DFT results

| Crystal | Functional | Remark | Result |
|---|---|---|---|
| Σ73 (661)[1-10] symmetric tilt grain boundary in fcc Al | r2SCAN | - | smallest distance between two Al atoms 2.58 Å |
| Σ57 (227)[1-10] symmetric tilt grain boundary in CsCl-type RuAl | r2SCAN | - | smallest distance between two Al atoms 2.63 Å; minimum Al–Ru separation 2.36 Å; smallest distance between two Ru atoms 2.52 Å |
| Σ5 (001) twist grain boundary in CsCl-type IrAl | r2SCAN | a lower structure may exist | smallest distance between two Al atoms 2.75 Å; minimum Al–Ir separation 2.40 Å; smallest distance between two Ir atoms 2.94 Å |